Calculated properties

crystal, space group, system, method, remark, ZPE-uncorrected E_bind(F_i–vacancy) with attraction taken as positive [eV], "vacancy trap binding energy for the fluorine interstitial (attraction positive, r2SCAN ZPVE included) [eV]"
titanium aluminum nitride TiAlN2, "I4_1/amd, No. 141", "F at a vacancy trap on the N sublattice, F adjacent to 3 Al and 3 Ti", r²SCAN+rVV10 on rescaled r²SCAN geometries, not checked against measurements, 5.91, 5.92